Calculated properties

With r2SCAN-L, we obtain for 1T-palladium diselenide (No. 164) (at a pressure of 5 GPa) (remark: doubtful) a mean Fermi velocity ⟨vF⟩ of 5.465 10⁵ m/s.